Simulation summary

When aqueous-phase scission of the silicon–tin bond in SiH$_2$(OH)-SnH$_3$ (a molecular model for SiGeSn) by the F⁻ ion (3 further explicit waters, etchant at 1 mol/L, associative path) is calculated with ωB97M-V/SMD//B3LYP-D4 (remark: this method missed its lab check), the Gibbs free energy of the reactant complex relative to the separated reactants at 25 °C is 22.5 kJ/mol, the ΔG of the first intermediate (adduct) vs. separated reactants at 25 °C is 27.7 kJ/mol, the Gibbs free energy of the second intermediate (bond cleaved, new group on the central atom) relative to the separated reactants at 25 °C is -14.0 kJ/mol, the G(TS3, H transfer) − G(isolated reactants) at 25 °C is 17.5 kJ/mol and the relative free energy of the product complex (PC) at 25 °C, with the sum of the isolated reactants set to zero is -50.1 kJ/mol.
When the 6-cation-layer unsupported (101) slab of anatase TiO$_2$ (space group I41/amd) (2×1 cell, bare, doped with 2 Lu for Ti and 1 O vacancy per 39 Å² cell, dopants in the second cation layer) is calculated with r2SCAN on r2SCAN+rVV10 geometries (remark: not checked against measurements), the solution energy (taking up bixbyite Lu2O3 and giving off rutile TiO2) is 1.017 eV per Lu and the change in E$_{vac}$(dopant side) − E$_{vac}$(far side) due to doping is -0.34 eV.
When gaseous FeCpH (name: (cyclopentadienyl)hydridoiron) is calculated with binary-encounter-Bethe (BEB) theory on G0W0 levels//ωB97X-D3(BJ) (remark: not checked against measurements), the electron-impact TICS at 70 eV is 15.6 Å², the electron-impact TICS at 100 eV is 15.4 Å², the electron-impact TICS at 200 eV is 12.6 Å², the electron-impact TICS at 500 eV is 7.72 Å² and the electron-impact TICS at 1000 eV is 4.78 Å².
We ran HSE06-D3(BJ)//r2SCAN+rVV10 on the etch step (*Ge)GeF3 + H2O(g) → *GeH + GeF3(OH)(g) (H2O breaking the last Ge-Ge back bond; once the site has reacted with 2 F2) on Ge(100)-(2×1):F with one F per dimer atom (1.28 nm² cell) (remark: not checked against measurements) and found that its adsorption energy of the pre-reaction complex (negative if exothermic) is -0.82 eV.
We ran PBE0-D3(BJ)/SMD//B3LYP-D4 with 12 explicit outer waters on the aqueous equilibrium [Sn(NH3)(H2O)4]²⁺ + NH3 ⇌ [Sn(NH3)2(H2O)2]²⁺ + 2 H2O (remark: the same calculation in ωB97M-V/SMD missed its lab check; the method's mean absolute error on like measurements is 3.3 log units) and found that its binding constant expressed as log10 K at 25 °C is 3.5.
We ran r2SCAN with HSE06 band edges on interstitial N (N$_{\mathrm{i}}$) in tungstic oxide (WO$_3$) (space group P2$_1$/c) (remark: a lower state may be missing; a charge may not be stable; a further charge may be stable) and found that its maximum stable charge state is 5 e.
When an intermediate of the gas-phase ligand exchange Pt(CH3)2(cod) + SiH(CH3)3 → PtH(CH3)(cod) + Si(CH3)4 (singlet, whose only reacting bonds are the old Pt-C and the new Pt-H; cod: 1,5-cyclooctadiene) is calculated with ωB97X-D3(BJ), the r(Si–C) for the bond made in the reaction is 3.11 Å and the bond order (Mayer) of the Si–C bond formed on going from reactants to products is 0.03.
We ran binary-encounter-Bethe (BEB) theory on G0W0 levels//ωB97X-D3(BJ) on gaseous Co(tmeda) (name: (tetramethylethylenediamine)cobalt) (remark: not checked against measurements; a ground state's spin is unsure) and found that its electron-impact TICS at 50 eV is 28.5 Å², its electron-impact TICS at 70 eV is 29.8 Å², its electron-impact TICS at 100 eV is 29.1 Å², its electron-impact TICS at 200 eV is 23.6 Å², its electron-impact TICS at 500 eV is 14.4 Å² and its electron-impact TICS at 1000 eV is 8.91 Å².
When a Ga atom (bonded to 4 O at 1.83 to 1.88 Å) (the higher in coupling of 2 such) in a-Ga$_2$O$_3$ (defect-free, quenched sample 6) is calculated with HSE06 on r2SCAN geometries (remark: such values missed their lab check; a learned potential made the glass), the ⁷¹Ga quadrupolar coupling constant C_Q is 10.7 MHz.
We ran LAK on r2SCAN geometries on a Zn atom (bonded to 4 O; 3.67 Å from the defect) (the higher in coupling of 2 such) at an O vacancy (charge +2; the missing O was bonded to 2 Ga and 1 Zn; nearest metals Ga at 1.9 Å, Zn at 2.2 Å, Zn at 3.3 Å, Zn at 3.5 Å and Zn at 3.5 Å) in non-crystalline Ga-Zn oxide of metal composition Ga:Zn = 1:5 (remark: such values missed their lab check; a learned potential made the glass; includes a lasting rearrangement of the glass) and found that its ⁶⁷Zn NMR quadrupolar coupling parameter C_Q is 20.0 MHz.
We ran r²SCAN on Li interstitial at the P core of the perfect 60° dislocation in indium monophosphide (InP) (space group F-43m) (Burgers vector 1/2⟨110⟩, line along ⟨110⟩, glide plane (111), core structure: glide set, with a 5/7 ring and a single period, one defect per 16.7 Å of line) and found that its nearest-neighbor distance of Li at the dislocation core, charge state +1 is 2.53 Å, its Löwdin atomic charge of Li at the dislocation core (defect charge state +1) is 0.73 e, its distance r from the core center, most stable site, charge state +1 is 1.7 Å and its excess Voronoi volume of its most stable site in the clean dislocation core, for charge state +1 is -0.1 %.
We ran r²SCAN on an O atom (bonded to 4 In; 3.35 Å from the defect) at an O vacancy (charge 0; the missing O was bonded to 3 In; nearest metals In at 1.8 Å, In at 1.9 Å, In at 2.4 Å, Zn at 3.0 Å and In at 3.8 Å) in amorphous In-Zn oxide (In:Zn = 5:1) (remark: such values missed their lab check; a learned potential made the glass; the sign means little, as η is near 1) and found that its ¹⁷O C_Q is -2.68 MHz and its EFG tensor asymmetry is 0.93.
When a Ga vacancy near the interface of Al2O3 on Ga-terminated GaAs(001) (6.1 Å into the GaAs from interface 1, the upper cation-terminated (001) face of GaAs against Al2O3, at a site bonded to 4 As, Fermi level at the VBM of GaAs, against α-Ga) is calculated with HISS (remark: one site in one model; not converged with the cell's size; a hybrid's energy for a metal is a doubtful reference; not checked against measurements), the E$_f$ (q = -2) is 5.34 eV and the E$_f$ (q = -3) is 6.21 eV.
When an O atom (bonded to 2 In and 1 Ga; 2.91 Å from the defect) at interstitial H (charge -1; as H on metal; nearest metals Ga at 1.6 Å, In at 2.3 Å, Zn at 2.7 Å, In at 2.8 Å and In at 3.3 Å) in amorphous indium gallium zinc oxide with an atomic ratio of In:Ga:Zn = 3:2:1 is calculated with r²SCAN (remark: not checked against measurements; a learned potential made the glass; usually not the lowest form at this charge; without the cell's charged background, about 0.2 eV higher per unit of positive charge; with the core hole its sign may differ), the ΔE$_B$(O 1s, initial state) with respect to the pristine-film O average is -0.09 eV and the initial-state contribution to the O 1s binding energy shift, referenced to the same atom with no defect present is -0.17 eV.
We ran transition-state theory with Eckart tunneling on PBE0-D3(BJ)//ωB97X-D3(BJ) on Ti(CH$_3$O)Br$_3$ + CH$_3$OH → Ti(CH$_3$O)$_2$Br$_2$ + HBr (gas-phase protonolysis) (remark: the same calculation in ωB97M-V missed its lab check on rates) and found that its log₁₀ of the second-order rate constant (cm³ molecule⁻¹ s⁻¹) in the infinite-pressure limit at 100 °C is -16.2, its log₁₀ of the second-order rate constant (cm³ molecule⁻¹ s⁻¹) in the infinite-pressure limit at 200 °C is -15.8, its log₁₀ of the second-order rate constant (cm³ molecule⁻¹ s⁻¹) in the infinite-pressure limit at 300 °C is -15.5 and its log₁₀ of the second-order rate constant (cm³ molecule⁻¹ s⁻¹) in the infinite-pressure limit at 400 °C is -15.3.
We ran DD-r2SCAN on interstitial H (H$_{\mathrm{i}}$) in 2H-tungsten(IV) sulfide (net spin 0 μB at charge +1 and 1 μB at charge 0, in a metastable form at charge +1) (remark: such values missed their lab check) and found that its E$_{abs}$ for electron photoemission to the conduction band from q = 0 (vertical) is 1.24 eV and its E$_{em}$^vert (h⁺ capture, initial q = 0) is 0.27 eV.
When an O atom (bonded to 2 In, 1 Ga and 1 Zn; 2.76 Å from the defect) at an O vacancy (charge 0; the missing O was bonded to 2 In and 2 Zn; nearest metals In at 1.6 Å, Zn at 1.8 Å, In at 2.3 Å, Zn at 2.5 Å and Zn at 3.4 Å) in amorphous indium gallium zinc oxide with an atomic ratio of In:Ga:Zn = 2:1:3 is calculated with r²SCAN (remark: such values missed their lab check; a learned potential made the glass), the ¹⁷O C_Q is -2.36 MHz and the EFG tensor asymmetry is 0.56.
When substitutional Hf (HfC) in carbon (C) (space group Fd-3m) (charge +1, spin 1/2, about Cs symmetry, nucleus: Hf with 12 C at 1.89 to 2.66 Å, part of the defect, 1.89 Å from the atom with the most spin) is calculated with DD-PBE0 on HSE06 geometries (remark: hardly checked against measurements for such a metal; the orbital term is left out, and may be large; the isotropic part lacks core polarization), the isotropic hyperfine coupling constant of ¹⁷⁷Hf is -40.2 MHz and the ¹⁷⁷Hf anisotropic hyperfine parameter b (A∥ = a + 2b) is 30.0 MHz.
When an N atom (in C2H6N; bonded to 2 C, and to 2 Ta of the surface) of the adsorbed product of the step Hf(NMe2)4 → Hf(NMe2)3* + NMe2* on bare Ta(110) (coverage 0.81 per nm²) is calculated with RPBE ΔSCF on r2SCAN+rVV10 geometries (remark: not checked against measurements; the product may have lower forms), the vacuum-referenced N 1s binding-energy shift (work function of the adsorbate-free surface added) vs. N bonded to 2 C and Hf in gas-phase tetrakis(dimethylamino)hafnium is 0.36 eV.
We ran r2SCAN+rVV10 on the ligand transfer F* + SiCl(CH3)3 → Cl* + SiF(CH3)3, which hands Cl to a top In atom (originally bonded to 6 F) on InF$_3$ (01-12) (1.17 nm² cell) and found that its r(Cl–In) for the newly formed bond, product is 2.55 Å.
When the In–N complex (InSn–NO) in rutile tin(IV) oxide (space group P4$_2$/mnm) (charge +3, spin 1/2, about C1 symmetry, nucleus: Sn with 6 O at 2.00 to 2.24 Å, 3.16 Å from the atom with the most spin) is calculated with DD-PBE0 on HSE06 geometries, the Voronoi spin population of the atom is 0.011 electrons.
When Hg on Al's site in α-Al2O3 (space group R-3c) (net spin 2 μB at charge +1 and 1 μB at charge 0) is calculated with r²SCAN (remark: such energies were too low in their lab check), the vertical emission energy for radiative electron capture at charge state +1 is 5.19 eV, the E$_{abs}$ for electron photoemission to the conduction band from q = 0 (vertical) is 6.96 eV, the E$_{em}$^vert (h⁺ capture, initial q = 0) is 0.19 eV and the vertical photoionization energy for hole emission from charge state +1 is 1.96 eV.
We ran r2SCAN+rVV10 on a free-standing (001) film of 4 cation layers cut from polar orthorhombic (Pca21) Hf0.5Zr0.5O2 (polar axis c, Hf and Zr in alternate planes, with 2 H2O taken up on each face per 26 Å² cell) (remark: not checked against measurements; it may have no barrier to the lower form; only metastable) and found that its average metal–oxygen bond distance for O bonded to 4 cations at the positively poled surface is 2.21 Å, its mean Bader charge of 4-coordinate oxygen at the positively polarised face is -1.34 e, its mean metal–OH distance for OH bonded to 2 metal atoms at the positive polar face is 2.20 Å and its mean Bader charge on OH bonded to 2 cations at the positive polar face is -0.70 e.
When cyclo[CCHCHCHCH] adsorbed on Al-terminated γ-TiAl(110) precovered with 15.3 Al per nm² (1.37 nm² cell) is calculated with rev-vdW-DF2, the q$_{ads}$ (Bader) is -1.57 e, the change in surface work function after adsorption is -0.19 eV and the maximum harmonic vibrational wavenumber of the adsorbate is 3136 cm⁻¹.
When an O atom (neighbours Ga at 1.83 Å (which has 4 O), In at 2.06 Å (5 O), In at 2.26 Å (5 O); 3.36 Å from the defect) at an O vacancy with one H 3.7 Å away (charge -1; as H on metal; the missing O was bonded to 1 In and 2 Ga; the metals nearest to the vacant site are In at 1.5 Å, In at 2.0 Å, In at 2.4 Å, In at 3.3 Å and Ga at 3.3 Å) in amorphous In-Ga oxide (In:Ga = 1:1) is calculated with HSE06 on r2SCAN geometries (remark: such values missed their lab check; a learned potential made the glass; it may ionize in a larger cell; metals trap two of the electrons, and in HSE06 such forms are almost never as stable as charge +1), the ¹⁷O C_Q is 4.27 MHz and the EFG tensor asymmetry is 0.58.
We ran HSE06 ΔSCF on r2SCAN geometries on an O atom (neighbours Ga at 1.85 Å (which has 4 O), Ga at 1.86 Å (4 O), Ga at 1.96 Å (5 O); 3.0 Å from the defect) at an O vacancy (charge +2; the missing O was bonded to 3 Ga; nearest metals Ga at 2.2 Å, Ga at 2.6 Å, Ga at 2.6 Å, Ga at 3.1 Å and Ga at 3.2 Å) in amorphous In-Ga oxide (In:Ga = 1:2) (remark: not checked against measurements; a learned potential made the glass; includes a lasting rearrangement of the glass; without the cell's charged background, about 0.2 eV higher per unit of positive charge) and found that its oxygen 1s core-level binding energy minus its mean value in the film without defects is 0.71 eV.
We ran HSE06 on r2SCAN geometries on an O atom (bonded to 3 In and 2 Zn; to 2 In and 2 Zn without the defect; 2.80 Å from the defect) at an O vacancy with one H 3.7 Å away (charge +1; as H on metal; the missing O was bonded to 3 In and 1 Zn; the metals nearest to the vacant site are Zn at 1.6 Å, In at 2.1 Å, In at 2.6 Å, Zn at 3.0 Å and In at 3.0 Å) in amorphous indium gallium zinc oxide with an atomic ratio of In:Ga:Zn = 5:1:3 (remark: such values missed their lab check; a learned potential made the glass) and found that its ¹⁷O C_Q is -1.81 MHz.
We ran r²SCAN on the N–vacancy complex (NO–VZn) in indium gallium zinc oxide (InGaZnO$_4$) (space group P2/m) (with its cations ordered, on the O site with 2 Ga + 2 Zn neighbours at a mean 1.99 Å, net spin 1 μB at charge +2 and 2 μB at charge +1, in a metastable form at charge +2) (remark: the same atoms are lower as another defect; from an extrapolated curve; such barriers missed their lab check, and real ones can be far lower) and found that its activation barrier for capture of an electron at charge +2, Marcus model is 0.01 eV and its Marcus barrier for valence-band hole capture by the +1 charge state is 0.15 eV.
We ran a mean-field microkinetic model on r2SCAN+rVV10//rev-vdW-DF2 (worse than guessing on published processes) on thermal ALD of TiSi on Si-terminated TiSi(210) (axes b < c < a) from Ti(N(CH3)2)3Cp, then SiH2Cl2 (doses: 10 Pa for 2 s then 100 Pa for 10 s, with 5 s purges) (remark: this model missed its lab check; the model has no sink for the precursor's carbon, so any that stays limits growth; some by-products' volatility is assumed; no growth of TiSi, with solid Si3N4 favoured; that may be false, as this functional puts deposition too far uphill) and found that its net Si growth per cycle at 300 °C is 0.00 atoms/nm² and its net Ti growth per cycle at 300 °C is 0.00 atoms/nm².
We ran r2SCAN+rVV10//rev-vdW-DF2 on the reaction CN* → C* + N* on Ir(211) precovered with 3.7 CHC per nm² (1.09 nm² cell) (remark: not checked against measurements; the search may have missed a lower arrangement of the layer) and found that its ΔE$_{rxn}$ (species adsorbed separately) is 0.58 eV.
We ran harmonic transition-state theory on r2SCAN+rVV10//rev-vdW-DF2 on the reaction Ru(cymene)(chd)* → Ru(chd)* + cymene* on Ru(10-15) (chd: 1,3-cyclohexadiene, cymene: p-cymene) (remark: the same calculation in rev-vdW-DF2 missed its lab check on barriers; an adsorbate's ring lies on the surface, and has nearly left its metal; the barrier may be too low, as DFT didn't follow the whole path) and found that its log10(k$_f$/s⁻¹) at 200 °C is 6.0, its log10(k$_f$/s⁻¹) at 300 °C is 7.1 and its log10(k$_f$/s⁻¹) at 400 °C is 8.0.
When Be incorporated on the C sublattice (BeC) in 4H-carborundum (4H polytype, charge +3, spin 1/2, on the quasi-cubic site of C, about C1 symmetry, nucleus: C with 1 Be at 1.83 Å and 4 Si at 1.89 to 1.95 Å, 4.94 Å from the atom with the most spin) is calculated with r2SCAN on HSE06 geometries, the Voronoi spin population of the atom is 0.069 electrons.